Computed values

compound & symmetry & system & theory & remark & result \\
\hline
RbCu2TaS4 & Ama2 & - & DFT-HSE06 & - & computed E_g (direct) 3.14 eV \\
DyIr3Be2 & P6/mmm & - & DFT-r2SCAN & 4f moments left out & net magnetization 0.00 μB per atom \\
BaPb2S3 & Imm2 & - & r2SCAN+rVV10 & - & net magnetization 0.00 μB per atom \\
CaYAlO4 & Cmcm & - & DFT-r2SCAN & - & CBM effective mass 0.56 mₑ \\
In3AsS3 & Amm2 & - & DFT-r2SCAN & - & VB1–VB2 splitting at the VBM 0.22 eV; minimum energy separation to the next conduction band for states near the CBM 0.75 eV; minimum splitting between the top two valence bands near the VBM 0.22 eV; mean effective mass m* of the heavier charge carrier 1.63 mₑ \\
ZrSeS & P3m1 & temperature: 300, bands: hse06, carriers: electrons, doping: 19 & AMSET (r2SCAN's bands fitted to HSE06's, with spin-orbit coupling) & - & AMSET thermopower at n = 10¹⁹ cm⁻³ and T = 300 K -341 μV K⁻¹; n-type PF_max at room temperature calculated with AMSET 33.2 μW/(cm K²); maximum n-type thermoelectric figure of merit at room temperature for an assumed κ_L 0.59 \\
Li2CaTiO4 & I-42m & - & DFT-r2SCAN & - & hydrostatic charge constant (d_h) 0.0 pC/N; highest piezoelectric charge constant in shear 120.0 pC/N; largest squared coupling factor of the thickness-shear mode 36.8 % \\
PbCl4 & C2/c & - & r2SCAN+rVV10 & - & polar well depth 0.0 meV atom⁻¹; polarisation reversal barrier 0.0 meV atom⁻¹ \\
LiMgH3 & R3c & - & DFT-r2SCAN & - & maximum thickness-mode coupling k_t² for longitudinal bulk acoustic waves 0.4 %; maximum longitudinal piezoelectric strain coefficient 1.6 pC/N; largest e_33 over all crystal orientations 0.19 C/m²; highest e31,f of a substrate-clamped film 0.20 C/m²; piezoelectric voltage coefficient g_33 along the direction of its maximum 16.4 mV m/N; maximum energy harvesting figure of merit e31,f²/ε 0.4 GPa \\
TiMoB2O8 & I-4m2 & - & DFT-HSE06 & - & computed E_g (direct) 2.91 eV \\
VBr2 & P-3m1 & - & r2SCAN+U+rVV10 & - & volume per atom 25.6 A^3/atom \\
KGeBrCl2 & Pna21 & - & r2SCAN+rVV10 & - & formation enthalpy -1.40 eV per atom \\
KZnGaCl4 & Pnma & - & DFT-r2SCAN & - & mass per unit volume 2.57 g/cm3; energy relative to the most stable decomposition products 62 meV atom⁻¹; energy of cohesion 2.95 eV per atom \\
BaTaO2N & Pmc21 & - & at 0 K, r2SCAN & - & max. clamped EO coefficient r_ij 27.27 pm/V; maximum clamped electro-optic figure of merit n³r 443.3 pm/V; constant-strain n³r normalised by the permittivity along the field for the most favourable direction 15.21 pm/V \\
Pd2Cu3Cd4In & P4/mmm & - & DFT-r2SCAN & - & mass per unit volume 9.86 g/cm3; energy of cohesion 2.83 eV per atom; total density of states (TDOS) at E_F 0.311 per eV per atom \\
Tl2PdTe3 & P-3m1 & - & DFT-r2SCAN & - & logarithmic average phonon frequency ω_log in r2SCAN 6.5 meV; λ_L (clean limit, r2SCAN) 70 nm; intrinsic coherence length ξ_0 from r²SCAN 180 nm; spread of SC gap Δ(k) over the FS, r2SCAN 33 %; twice the first moment of the Eliashberg function α²F(ω) in r2SCAN 62 meV² \\
CdSnP2 chalcopyrite & - & - & r2SCAN, averaged at 300 K & - & avg. m_h* 0.40 mₑ \\
LiAuSb & F-43m & - & linear response in PBEsol & - & electron-phonon coupling parameter λ_el-ph 0.42 \\
KY2CuO4 & P-3m1 & - & DFT-HSE06 & - & computed band gap E_g 4.04 eV \\
CsPbClF2 & Amm2 & - & DFT-PBEsol & - & net magnetization 0.00 μB per atom \\
AgAlGe & Ama2 & - & DFT-r2SCAN & - & α_sol (flat surface) 19 %; localised surface plasmon Q factor (−ε_1/ε_2) for 633 nm light 0.97; spectral reflectance at 633 nm 81 %; daylight transmittance at a film thickness of 10 nm 10 %; polarization-dependent reflectance difference (633 nm) 6 points; avg. imaginary dielectric constant from band-to-band transitions (800–2500 nm) 90.8 \\
Y2ThRh9H3 & P-3m1 & - & DFT-r2SCAN & - & volume per atom 13.6 A^3/atom \\
NaCoBeH6 & P3m1 & - & r2SCAN, of the electrons alone, at long wavelengths & - & refractive index n 1.756; birefringence 0.452 \\
GeSF2 & Cmc21 & - & r2SCAN+D4 & - & mass per unit volume 2.96 g/cm3; energy relative to the most stable decomposition products 24 meV atom⁻¹ \\
CsTaO2(OH)2 & P31m & - & r2SCAN, static, by perturbation theory & - & zero-frequency second-order non-linear optical coefficient d of the powder 4.24 pm/V; static SHG coefficient d for parallel polarizations in the optimal direction 7.49 pm/V \\
La3AgSiSe7 & P63 & - & r2SCAN+rVV10 & - & mass per unit volume 5.95 g/cm3; energy relative to the most stable decomposition products -46 meV atom⁻¹; energy of cohesion 4.98 eV per atom \\
Sm2VO4(PO4) & C2/m & temperature: 300, mass of: V, mass: 181.0 & Boltzmann equation in r2SCAN, with V's mass set to 181 & - & relative coherence contribution to the lattice thermal conductivity at room temperature (BTE, r2SCAN, one element's mass changed) 4 %; Γ_4ph/Γ_total of heat-carrying phonons at room temperature (r2SCAN, BTE, mass of one element changed) 6 %; phonon MFP at 50% κ_L accumulation at room temperature from the r2SCAN BTE with the atomic mass of one element modified 46.2 nm; lattice thermal conductivity along the a axis at room temperature from the Boltzmann transport equation in r2SCAN with the atomic mass of one element changed 6.67 W/(m·K); κ_L along b at room temperature (r2SCAN, phonon BTE, modified mass for one element) 5.52 W/(m·K); κ_L along c at room temperature (r2SCAN BTE, mass of one atomic species changed) 7.69 W/(m·K) \\
Mg4PdPt3 & P4/mmm & - & DFT-r2SCAN & - & volume per atom 15.5 A^3/atom \\
La3Th & P4/mmm & - & DFT-PBEsol & - & phonon-limited electrical resistivity at room temperature in the lowest-resistivity direction 84.07 μΩ·cm; ratio of the largest to the smallest principal resistivity 1.14; phonon-limited electrical resistivity at 77 K from the Ziman formula 20.48 μΩ·cm; phonon-limited temperature coefficient of resistivity α (300 K) 0.338 % per K; electron momentum relaxation time at room temperature (Drude model) 2.5 fs; plasma frequency (PBEsol) 4.73 eV \\
Ca7Mg5Te4O24 & R3 & - & DFT-HSE06 & - & bandgap calculated with spin–orbit coupling (SOC) 5.05 eV \\
Ni2Po2F & R-3m & - & DFT-r2SCAN & - & net magnetization 0.00 μB per atom \\
CsAuSe & Cmcm & - & r2SCAN+rVV10 & - & formation enthalpy -0.86 eV per atom \\